First-principles data

Q: What does TASK give for interstitial H near the a-HfO2/a-InGa3Zn2O8 interface (6.0 Å into the amorphous HfO2 from interface 2, bonded to 1 O at charge +1, bonded to 2 Hf at charge -1) (remark: one site in one model; a metastable level in HSE06; the same calculation in HSE06 missed its lab check)?
A: The 0/-1 CTL referenced to the VBM of amorphous InGa3Zn2O8 is 0.88 eV.

Q: What does ωB97X-D3(BJ) give for the abstraction reaction B(CH3)3 + H → B(CH2)(CH3)2 + H2 in the gas phase?
A: The C–H bond distance (reacting bond, first reactant) is 1.11 angstrom, the MBO of the reacting C–H bond in reactant 1 is 0.91 and the Hirshfeld partial charge on C at the reaction center of the first reactant is -0.22 e.

Q: What does r2SCAN+rVV10 give for perovskite CaTiO3:Zr (7 Zr_Ti per 8 f.u.) (one quasi-random cell, stress-free, space group P-1) (remark: not checked against measurements)?
A: The greatest distance of any O atom from its ideal site is 0.69 angstrom.

Q: What does r2SCAN+rVV10//rev-vdW-DF2 give for the reaction SiCH3* + H* → CH4* + Si* on Si-terminated C54-TiSi2(111) (remark: the same calculation in rev-vdW-DF2 missed its lab check)?
A: The barrier height from the separately adsorbed reactants is 2.33 eV.

Task: estimate the rev-vdW-DF2//r2SCAN+rVV10 result for the etch step *Al + *NH2 + HF(g) → *Al-F + NH3(g) (HF turning NH2 into NH3) on AlN(0001) surface with three quarters of its outermost Al atoms capped by NH2 and the remainder by NH3 (1.00 nm² cell) (remark: not checked against measurements; includes a rearrangement after desorption; the polar slab has an unscreened field).
Answer: desorption energy E_des of the volatile product -1.27 eV

Q: What does r2SCAN+rVV10 give for the band of the bend of NH bonded to Hf and Si (one mode per cell) at the reacting site after the step N-H* + HfCl4 → N-HfCl3* + HCl on SiO2(101) (α-cristobalite, 4.9 NH2/nm²) (1.6 nm² cell) (remark: one of several forms of this termination; the product may have lower forms)?
A: The participation of the named motion in the band is 78 %.

Q: What does r2SCAN+rVV10 give for Ag cluster with 5 atoms on W(110) (lowest form found, unreacted with the surface) (remark: this method missed its lab check)?
A: The Eb/n relative to isolated adatoms (positive = attractive) is 0.12 eV, the adatom detachment energy (one atom, final state an isolated adatom) is 0.18 eV, the energy per atom above the bulk-metal reference is -0.11 eV, the Eb = (E_slab + n E_atom − E_cluster/slab)/n is 3.29 eV and the dissociation energy into adsorbed 3-atom and 2-atom clusters is 0.26 eV.

Task: estimate the PBE0-D3(BJ)/SMD//B3LYP-D4 result for Si–O bond cleavage in SiF3-OSiH3 (SiO2 cluster model) by HF with H3PO4 in aqueous solution (3 further explicit waters, etchant at 1 mol/L, its parts already together, associative path) (remark: this method missed its lab check).
Answer: free energy of the pre-reaction complex with respect to the isolated reactants at 25 °C 37.5 kJ mol⁻¹, ΔG_TS1 referenced to the separate reactants (Si–F bond making and H transfer, T = 25 °C) 37.5 kJ mol⁻¹, ΔG(INT1, adduct) at 25 °C relative to separated reactants 6.2 kJ mol⁻¹, Gibbs free energy change ΔG on going from the separated reactants to the second TS (Si–O bond formation) at 25 °C 40.2 kJ mol⁻¹, Gibbs free energy change from the separated reactants to the second intermediate, an adduct, at 25 °C 23.1 kJ mol⁻¹ and relative Gibbs energy of intermediate 3 (adduct, 25 °C, separated reactants = 0) 12.1 kJ mol⁻¹

Q: What does RPBE//rev-vdW-DF2 give for Al(hfac)(CH3)2 adsorbed on Rh(111) (hfac: hexafluoroacetylacetonate) (remark: the same calculation in rev-vdW-DF2 missed its lab check; a bond is so stretched that an adsorbate may be little more than its pieces; some starts fell apart, so it may be short-lived)?
A: The adsorption energy E_ads (negative = bound) is 0.30 eV and the formation energy relative to Al(s), CH4(g), H2O(g), HF(g) and H2(g) is 11.34 eV.

Q: What does LAK on r2SCAN geometries give for an In atom (neighbours O at 2.12, 2.15, 2.19, 2.26 and 2.32 Å; nearest metal Zn at 3.04 Å; 2.18 Å from the defect) with the most spin in its sphere at an O vacancy (charge +1; the missing O was bonded to 2 In and 3 Zn; nearest metals Zn at 1.9 Å, In at 2.2 Å, Zn at 2.4 Å, Zn at 2.6 Å and In at 2.6 Å) in amorphous In-Zn-O with In:Zn = 1:1 (remark: a learned potential made the glass; it may ionize in a larger cell; this form is never the stable one in HSE06)?
A: The s-like net spin within the atom's PAW radius is 0.062 electrons, the on-site p spin magnetisation within the PAW radius is 0.054 electrons and the d component of the site-projected spin magnetisation (PAW sphere) is 0.008 electrons.

Task: estimate the PBEsol on rescaled r2SCAN geometries result for the bound Cl–vacancy pair, with the vacancy on the Al site, in NiAl (space group Pm-3m) (Cl next to 8 Ni and 5 Al, including the vacancy's formation, Cl taken from Cl2 gas, removed Al referred to the pure element) (remark: not checked against measurements).
Answer: heat of solution without zero-point correction 3.55 eV and solution energy E_sol with r²SCAN ZPE 3.56 eV

Q: What does HSE06 on r2SCAN geometries give for a Ga atom (bonded to 5 O; to 4 O without the defect; 3.09 Å from the defect) at interstitial H (charge +1; as a hydroxyl; nearest metals Ga at 2.3 Å, Ga at 2.4 Å, Ga at 2.5 Å, Ga at 2.5 Å and Ga at 3.1 Å) in amorphous Ga-Zn oxide (Ga:Zn = 5:1) (remark: such values missed their lab check; a learned potential made the glass)?
A: The C_Q (e²qQ/h) of ⁷¹Ga is 9.8 MHz.

Task: estimate the harmonic transition-state theory on rev-vdW-DF2 result for CH3CCH* dissociation into CH3CC* + H* on ScSi(010) (Sc/Si termination, c < a < b setting) (remark: this method missed its lab check on barriers).
Answer: log10 of the forward rate constant in s⁻¹ at 200 °C 6.9, log10 of the forward rate constant in s⁻¹ at 300 °C 8.2, log10 of the forward rate constant in s⁻¹ at 400 °C 9.1, base-10 logarithm of the per-site reverse rate constant in s⁻¹ at 300 °C and unit coverages 6.1 and common logarithm of the reaction probability per molecule striking the surface from the gas at 300 °C 0.0

Q: What does r2SCAN+rVV10 give for the etch step (*Si)3SiCl + HCl(g) → (*Si)2SiCl2 + *SiH (HCl breaking the Si-Si back bond) on Si(111), with one Cl on each top Si atom (1.15 nm² cell)?
A: The zero-point vibrational energy correction to the adsorption energy before reaction is 0.02 eV.

Task: estimate the HSE06 on r2SCAN geometries result for an O atom (bonded to 3 In; 3.35 Å from the defect) at an O vacancy (charge 0; the missing O was bonded to 4 In; nearest metals In at 2.1 Å, In at 2.2 Å, In at 2.6 Å, In at 2.7 Å and Zn at 3.3 Å) in amorphous In-Zn-O with In:Zn = 5:1 (remark: such values missed their lab check; a learned potential made the glass; the structure isn't a minimum in HSE06).
Answer: nuclear quadrupole coupling constant C_Q of ¹⁷O 4.27 MHz

Task: estimate the harmonic transition-state theory on RPBE//rev-vdW-DF2 result for the bond scission of adsorbed Ta(C2H4)I4 that gives TaI4* and C2H4* on the Al-terminated (110) surface of Al3Ta.
Answer: log10 of the forward rate constant in s⁻¹ at 200 °C 10.3, log10 of the forward rate constant in s⁻¹ at 300 °C 10.7, log10 of the forward rate constant in s⁻¹ at 400 °C 11.1 and base-10 logarithm of the per-site reverse rate constant in s⁻¹ at 300 °C and unit coverages 1.3